trigonal MgZnInSn intermetallic [P3m1] by r2SCAN+SOC -> formation enthalpy 0.03 eV per atom
hexagonal Ti₃Ir₂Ga₃ intermetallic [P-62m] by AM05 (remark: doubtful: it includes the strain energy of another functional's geometry) -> formation enthalpy -0.67 eV per atom
orthorhombic HfNbN₂ (hafnium niobium nitride) [Pmma] by SCAN -> formation enthalpy -1.55 eV per atom
tetragonal CaSrSF₂ [P4/mmm], periodic 2/2 multilayer by PBEsol -> formation enthalpy -3.15 eV per atom
trigonal CoNiW₂P₄ (cobalt nickel tungsten phosphide) [P-3m1] by r2SCAN+rVV10 -> formation enthalpy -0.53 eV per atom
trigonal Zr₂Ru intermetallic [P-3m1] by TPSS (remark: doubtful: it includes the strain energy of another functional's geometry) -> formation enthalpy -0.30 eV per atom
tetragonal InAg₂BS₄ [I-4] by PBEsol+D3(BJ) (remark: doubtful: it includes the strain energy of another functional's geometry) -> formation enthalpy -0.40 eV per atom
hexagonal IrRu₃ intermetallic [P6₃/mmc] by PET-OMAD-S (machine-learned potential) -> formation enthalpy -0.04 eV per atom
Ca2Pt3Cu [R-3m] by optB86b-vdW -> formation enthalpy -0.84 eV per atom
triclinic Hg₄As₅P₃ [P1] by SOGGA (remark: doubtful: it includes the strain energy of another functional's geometry) -> formation enthalpy 0.10 eV per atom
Ti4In3 [P6/mmm] by r2SCAN+D3(BJ) -> formation enthalpy -0.10 eV per atom
monoclinic Au₂K₂RbCsP₂ [Pm] by PET-OMat-S (machine-learned potential) -> formation enthalpy -0.48 eV per atom
triclinic Sn₂Ba₄SeS₇ [P1] by SCAN (remark: doubtful: it includes the strain energy of another functional's geometry) -> formation enthalpy -1.66 eV per atom
ZrMoN2 [Pmmn] by r2SCAN+D3(BJ) -> formation enthalpy -1.15 eV per atom
monoclinic InAl₃Si₂S₂ [C2] by mBEEF -> formation enthalpy -0.39 eV per atom
tetragonal NaO₄Cl [I-42m] by PBEsol -> formation enthalpy -0.68 eV per atom [expt.: NaO4Cl (Cmcm): formation enthalpy = -383.3 kJ/mol (298 K)]
tetragonal SrCaSi (strontium calcium silicide) [P4₂/mmc] by LDA -> formation enthalpy -0.41 eV per atom
tetragonal Ba₂LiCu intermetallic [P4/mmm] by LDA -> formation enthalpy 0.07 eV per atom
monoclinic wolframite NbScO₄ by WC (remark: doubtful: it includes the strain energy of another functional's geometry) -> formation enthalpy -3.35 eV per atom
cubic KLiTa₂O₆ (potassium lithium tantalum oxide) [Fm-3m] by BLYP -> formation enthalpy -2.76 eV per atom
Ag4Ge2S2Te3Se [P1] by HSE06 -> formation enthalpy -0.20 eV per atom
tetragonal TiMoCu₂Ge₄ (titanium molybdenum copper germanide) [P4mm] by PET-OMat-S (machine-learned potential) -> formation enthalpy -0.17 eV per atom
BaTl2Te4 [Cccm] by r2SCAN -> formation enthalpy -0.73 eV per atom
cubic Hf₄BN₃ [Pm-3m] by PET-OMAD-S (machine-learned potential) -> formation enthalpy -1.66 eV per atom
Ti5Si [R32] by RPA@PBEsol (remark: doubtful: it includes the strain energy of another functional's geometry) -> formation enthalpy -0.26 eV per atom
tetragonal LaAu₂Zn₂ intermetallic [I4/mmm] by r2SCAN+SOC -> formation enthalpy -0.64 eV per atom
Ba2CoSi [R3m] by r2SCAN -> formation enthalpy -0.12 eV per atom
Cu2ZnSnSeTe3 [Cm] by optB88-vdW (remark: doubtful: it includes the strain energy of another functional's geometry) -> formation enthalpy -0.24 eV per atom
monoclinic AlGaAs₂Sb₄ [Cm] by SevenNet-0 (machine-learned potential) -> formation enthalpy 0.04 eV per atom
rhombohedral Zn₃La₃SiGe₂ [R32] by PET-OMAD-S (machine-learned potential) -> formation enthalpy -0.67 eV per atom
monoclinic Ag₂Ba₂S₂Se [C2/m] by r2SCAN -> formation enthalpy -1.42 eV per atom
HfPt4S10 [C2/m] by r2SCAN+rVV10 -> formation enthalpy -0.76 eV per atom